Ca3SnS4 (P4/mmm), at 6 GPa | HSE06 | theoretical density 3.511 g/cm3 | mean NN distance 2.775 Å | mean first-shell distance at the Ca site 3.074 Å
trigonal CsMgBiBr6 (P312) | PET-OMat-S (machine-learned potential) | atomic volume 42 Å3/atom
hexagonal Mg2CoSn (P63/mmc), under uniaxial strain of +2% in the [11-20] direction | PBEsol | atomic volume 18 Å3/atom
tetragonal indium(I) tetrafluoroborate (I-42m) | PBEsol | formation energy from the elements -2.5 eV per atom
hexagonal TiRhPt (P63/mmc) | OFR2 | formation energy from the elements -0.8 eV per atom
rhombohedral ZrSn3Se8 (R-3m) | MS-B86bl (remark: doubtful: it includes the strain energy of another functional's geometry) | formation energy from the elements -0.5 eV per atom
monoclinic Ge2BiSbSe5 (Cm), under uniaxial strain of -0.5% in the [100] direction | SevenNet-0 (machine-learned potential) | lowest ω_opt(Γ) (< 0 if imaginary) -77.58 cm⁻¹
trigonal SnGe6Si (P3m1) | N12 | lowest ω_opt(Γ) (< 0 if imaginary) 44.99 cm⁻¹